DFT results

Crystal; Symmetry; Theory; Remark; Result
TeO₃; P6₃22; r2SCAN; signs depend on the cell's orientation; EO coefficient r41 0.41 pm/V
Al₇BN₈; Cm; r2SCAN; signs depend on the cell's orientation; "EO coefficient r23 -0.67 pm/V; EO coefficient r33 0.37 pm/V; EO coefficient r51 -0.09 pm/V; EO coefficient r13 0.07 pm/V"
AuPS₂; Pm; r²SCAN and r²SCAN+rVV10; signs depend on the cell's orientation; "EO coefficient r42 -4.48 pm/V; EO coefficient r31 -2.87 pm/V; EO coefficient r53 -1.95 pm/V; EO coefficient r11 1.70 pm/V; EO coefficient r23 -0.79 pm/V; EO coefficient r62 -0.69 pm/V"
BiCuMo2O8; P1; r2SCAN; signs depend on the cell's orientation; "EO coefficient r63 -2.99 pm/V; EO coefficient r62 -2.79 pm/V; EO coefficient r51 -2.20 pm/V; EO coefficient r53 -1.41 pm/V; EO coefficient r31 1.26 pm/V; EO coefficient r32 1.17 pm/V"
HgCd2SeS2; Cmc21; r²SCAN and r²SCAN+rVV10; signs depend on the cell's orientation; "EO coefficient r33 8.24 pm/V; EO coefficient r23 -3.94 pm/V; EO coefficient r42 -3.17 pm/V; EO coefficient r13 -2.69 pm/V; EO coefficient r51 -2.69 pm/V"
Y2Ag2SeS3; Cm; r2SCAN; signs depend on the cell's orientation; "EO coefficient r33 1.81 pm/V; EO coefficient r51 0.82 pm/V; EO coefficient r11 0.80 pm/V; EO coefficient r13 0.73 pm/V; EO coefficient r53 -0.67 pm/V; EO coefficient r42 -0.61 pm/V"
Cu3VTe2Se2; Cmm2; r2SCAN; signs depend on the cell's orientation; "EO coefficient r51 -1.00 pm/V; EO coefficient r33 0.58 pm/V; EO coefficient r13 -0.30 pm/V; EO coefficient r42 -0.28 pm/V; EO coefficient r23 -0.03 pm/V"
Ba3Sn2; P43212; r2SCAN; signs depend on the cell's orientation; EO coefficient r41 -0.73 pm/V
Cs₂CdV₂O₆Cl₂; Cm; r2SCAN; signs depend on the cell's orientation; "EO coefficient r51 2.30 pm/V; EO coefficient r13 2.28 pm/V; EO coefficient r33 1.64 pm/V; EO coefficient r21 1.16 pm/V; EO coefficient r42 0.99 pm/V; EO coefficient r62 0.98 pm/V"
Ba₂WO₃F₄; Cc; r2SCAN; signs depend on the cell's orientation; "EO coefficient r33 7.08 pm/V; EO coefficient r23 4.52 pm/V; EO coefficient r31 -3.56 pm/V; EO coefficient r21 -3.13 pm/V; EO coefficient r53 -2.00 pm/V; EO coefficient r42 1.94 pm/V"
Zn(NH3)CO3; Pna21; r²SCAN and r²SCAN+rVV10; signs depend on the cell's orientation; "EO coefficient r42 -2.09 pm/V; EO coefficient r33 -1.88 pm/V; EO coefficient r23 -0.98 pm/V; EO coefficient r13 0.47 pm/V; EO coefficient r51 -0.03 pm/V"
ZnInGaTe₃S; P1; r²SCAN and r²SCAN+rVV10; signs depend on the cell's orientation; "EO coefficient r42 0.31 pm/V; EO coefficient r33 -0.30 pm/V; EO coefficient r23 -0.22 pm/V; EO coefficient r12 -0.19 pm/V; EO coefficient r61 -0.19 pm/V; EO coefficient r13 -0.12 pm/V"